DFT results

At the DFT (r2SCAN) level, ordered Rb0.5K0.5NaSe0.5S0.5 in No. 44 shows a static dielectric constant of 8.5.
At the DFT-PBEsol level, GaAlB2P4 in Cm (remark: doubtful) shows a static dielectric constant of 11.6.
At the DFT (r2SCAN) level, wolframite TaInO4 (uniaxial strain ε = -1% along [010]) shows a static dielectric constant of 17.0.
According to DFT (r2SCAN), AlScBi2O6 in No. 146 ((0001)-plane biaxial strain: +1.5%) (remark: doubtful: two programs disagree under PBEsol) has a static dielectric constant of 37.5.